compound  case  theory  remark  Ea(from adsorbed state, 250 °C) in the Arrhenius rate law [eV]  decadic logarithm of the rate coefficient in s⁻¹ for reaction out of the adsorbed state at 250 °C  decadic logarithm of the reverse reaction rate constant, k in s⁻¹, at 250 °C  kB T² d ln k_des/dT for the gaseous product at 250 °C [eV]  base-10 logarithm of the product desorption rate constant in s⁻¹ at 250 °C  log10 of the reactive uptake coefficient at 250 °C
methylated amorphous SiO2 (a model of SiOCH), with 2.8 Si-CH3 and 1.4 OH per nm²  reaction O-H* + Ru(EtCp)2 → O-Ru(EtCp)* + EtCpH (Ru(EtCp)2 = bis(ethylcyclopentadienyl)ruthenium) at a full inhibitor layer of (dimethylamino)trimethylsilane (bound by SiMe3(NMe2) + H* → SiC3H9* + C2H7N; 0.7 per nm²), 1.45 nm² cell, gas at 10 Pa  transition-state theory on rev-vdW-DF2//r2SCAN+rVV10  not checked against measurements; one patch of a glass that a learned potential made; the slab may have a lower form; with estimated vibrations  2.34  -9.4  7.7  1.31  6.6  -23.4